non-crystalline AlF3, ligand transfer F* + Hhfac → hfac* + HF, which hands hfac to a top Al atom (originally bonded to 5 F), surface unit cell of 1.39 nm² by ωB97M-V//r²SCAN+rVV10 (remark: not checked against measurements; one site of one small amorphous model; the product has a lower form) -> net reaction energy including product desorption, relative to the separated reactants 0.28 eV, ΔE_des of the gaseous product 0.45 eV